{"formula": "Pt2AgZn2", "case": "(100) film, about 7 Å thick (on the ordered crystal's own axes)", "xc": "DFT (LDA)", "WF [eV]": 5.02}
{"formula": "KBaBi", "sg": "P63/mmc", "case": "(11-20) surface, 12.1 Å film", "xc": "DFT (r2SCAN)", "surface energy [J/m^2]": 0.43}
{"formula": "V7Si", "sg": "I4/mmm, tetragonal", "case": "(100) face, slab thickness = 4.2 Å", "xc": "hybrid DFT (HSE06)", "density of states N(E) averaged over approximately E_F ± 0.2 eV [states/eV per atom]": 0.573}
{"formula": "LaAuGa2", "sg": "R-3m, rhombohedral", "case": "neutral lanthanum on the gold site (LaAu), 32-atom simulation cell", "xc": "DFT (r2SCAN)", "mean outward NN displacement Δr around the defect [Å]": 0.288, "maximum host-atom displacement [Å]": 0.614}